First-principles data

According to PBE, MnNb₂O₆ in P4₂/mnm has a largest atomic spin magnetic moment of 4.554 μB.